According to HSE06@PBE, the (10-10) face of wurtzite AlN (space group P63mc) (5.4 Å thick film) has a computed energy gap of 3.72 eV. As measured, bulk AlN (2H, P63mc) has a band gap of 6.2 eV (direct).
At the PBE+D4 level, Ga2TeSe (space group P-6m2) shows an atomic volume of 27.3 Å^3/atom.